Crystal; Symmetry; Case; Method; Remark; Result
monoclinic LiAuS₂(100) surface; C2/m; 13.4 Å slab; HSE06 hybrid DFT; doubtful: two programs disagree under PBEsol; theoretical energy band gap 1.2 eV
rhombohedral Ti₅C₄O; R3̄m; carbon-site phosphorus (P_C) (site 1 of 2), on 1 of 16 sublattice sites; r2SCAN meta-GGA; -; electronic density of states near the Fermi level (within about 0.4 eV) 0.344 states/eV per atom
calcite-type FeBO₃; -; neutral vacancy on the oxygen sublattice (V_O), 40-atom host supercell, chemical potentials taken from the elemental phases; DFT (PBEsol); doubtful; defect formation enthalpy ΔHf 4.5 eV
hexagonal Mg₃Y₃Ir₂Au(101̄0) surface; P6̄2m; 19.1 Å slab; MACE-MPA-0 (machine-learned potential); -; γ_surf 1.1 J/m^2
orthorhombic Ti₃V₂Mo; Cmmm; -; HISS; "not the ground state; doubtful: the cell and its end members may not have kept one structure"; excess enthalpy over a mechanical mixture of Cmmm V₅Mo and Cmmm Ti₅Mo 144.7 meV atom⁻¹
rhombohedral ordered CdAl₀.₅In₁.₅O₄; R3̄m; -; WC; doubtful: it includes the strain energy of another functional's geometry; excess enthalpy over a mechanical mixture of Fd3̄m CdIn₂O₄ and Fd3̄m CdAl₂O₄ 27.52 meV atom⁻¹
orthorhombic Nb₃MoCN₂(100) surface; Immm; 10.9 Å slab; WC; doubtful: it includes the strain energy of another functional's geometry; γ_surf 1.9 J/m^2
tetragonal Mn₂FeAl₃; P4/mmm; aluminum-site gallium (Ga_Al) (13-fold site), on 1 of 12 sublattice sites; DFT (PBEsol); -; "electronic density of states near the Fermi level (within about 0.4 eV) 0.865 states/eV per atom; spin polarization near the Fermi level -38.67 %; total spin moment ms of the cell 16.66 μB; maximum local spin moment 2.049 μB"
orthorhombic Y₂IrSi(010) surface; Amm2; 10.3 Å slab; DFT (PBEsol); -; electronic density of states near the Fermi level (within about 0.2 eV) 0.856 states/eV per atom
tetragonal SrPtAuSn₂(100) surface; P4/nmm; 7.0 Å slab; r2SCAN meta-GGA; doubtful; electronic density of states near the Fermi level (within about 0.2 eV) 0.488 states/eV per atom
monoclinic ordered TiPtSe₃.₅Te₀.₅; Pm; neutral vacancy on the selenium sublattice (V_Se) (site 6 of 7), 24-atom supercell; r2SCAN+rVV10; -; "mean radial shift ⟨Δr⟩ of the defect's first neighbours (negative if inward) 0.031 Å; maximum host-atom displacement 0.058 Å"
Cs3PdH5; P4/mbm; neutral H vacancy (1-fold site), 36-atom cell; DFT (PBEsol); -; "total spin moment ms of the cell 1 μB; maximum local spin moment 0.149 μB"
HfTi5C3; C2/m; Sc substituting for Hf, 1 in 4; r2SCAN+SOC; doubtful: it includes the strain energy of another functional's geometry; substitution energy E_sub 0.5 eV
TiTa2Se4; C2/m; (110) surface, 13.1 Å film; r2SCAN meta-GGA; -; workfunction 4.4 eV
rhombohedral Sc₃VO₆; R3̄; -; DFT (PBEsol); -; "C13 147.6 GPa; C33 243.5 GPa; C44 72.15 GPa; maximum local spin moment 1.587 μB; ν (Hill average) 0.329"
Y2RuFe3; P63/mmc; -; DFT-LDA; -; "electronic density of states near the Fermi level (within about 0.4 eV) 1.134 states/eV per atom; spin polarization near the Fermi level -18.81 %; maximum local spin moment 1.493 μB"
tetragonal ordered CsCdBr₂.₅Cl₀.₅; I4/mmm; -; DFT (PBEsol); -; "aggregate shear-wave velocity VS 1.716 km/s; Debye temperature ΘD from the average sound velocity 179.7 K"
cubic PtGeTe; P2₁3; neutral germanium self-interstitial (Geᵢ), 24-atom host supercell, chemical potentials taken from the elemental phases; DFT (PBEsol); -; defect formation enthalpy ΔHf 3.3 eV
LuSb5TeO12; P1; -; r2SCAN+D3(BJ); -; volume per atom 15 Å^3/atom
tetragonal ZrIrPtZn(100) surface; I4̄m2; 4.1 Å slab; BLYP; -; electronic density of states near the Fermi level (within about 0.2 eV) 0.574 states/eV per atom
monoclinic TaWO₄; Cm; neutral tungsten antisite on the tantalum site (W_Ta), 36-atom host supercell, chemical potentials taken from the elemental phases; HSE06+D3(BJ); doubtful: it includes the strain energy of another functional's geometry; defect formation enthalpy ΔHf 1.2 eV
tetragonal CuAlSe₂; P4₂/m; copper-site zinc (Zn_Cu), on 1 of 8 sublattice sites; DFT-LDA; doubtful: it includes the strain energy of another functional's geometry; substitution energy E_sub 1.0 eV
BaCu2O2; I41/amd; -; DFT (PBEsol); -; "photon energy at which the absorption coefficient reaches 10 μm⁻¹ 2.383 eV; reflectance R at λ = 589 nm 24.90 %; real part of the complex refractive index at 589 nm 2.975; imaginary part of the refractive index at 589 nm 0.211; real part of the complex refractive index at 193 nm 1.609; imaginary part of the refractive index at 193 nm 1.088"
monoclinic Pb₂CoWO₆; C2/m; -; DFT (PBEsol); not the ground state; "electronic density of states near the Fermi level (within about 0.4 eV) 0.337 states/eV per atom; spin polarization near the Fermi level -93.95 %; maximum local spin moment 2.572 μB"
tetragonal AuAg₂In(100) surface; I4/mmm; 8.2 Å slab; r2SCAN meta-GGA; -; workfunction 4.4 eV
Sr4Nb3O10; I4/mmm; -; r2SCAN meta-GGA; -; electronic density of states near the Fermi level (within about 0.4 eV) 0.253 states/eV per atom
orthorhombic YLuNi₂In₄; Amm2; -; HSE06 hybrid DFT; -; formation energy from the elements -0.5 eV/atom
monoclinic SrSnS₂(010) surface; P2₁/m; 6.2 Å slab; r2SCAN meta-GGA; doubtful: it includes the strain energy of another functional's geometry; γ_surf 0.7 J/m^2
ZrFe4Si2; P42/mnm; (001) surface, 9.2 Å film; r2SCAN meta-GGA; -; "electronic density of states near the Fermi level (within about 0.2 eV) 0.590 states/eV per atom; spin polarization near the Fermi level -33.68 %; maximum local spin moment 2.894 μB"
trigonal ordered Al₀.₅Ga₀.₅N(112̄0) surface; P3m1; 6.3 Å slab; DFT (PBEsol); -; electron affinity 3.6 eV
Nb5Pd4As4; -; (110) film, about 7 Å thick, with Pt for the outermost Pd; optB88-vdW; -; workfunction 4.8 eV
LiSbF6; R-3; Zn substituting for Li, 1 in 4; r2SCAN meta-GGA; doubtful; "length of lattice vector a 5.130 Å; unit cell dimension c 13.79 Å; ⟨d⟩ from the doped site to its 6 NNs 2.025 Å"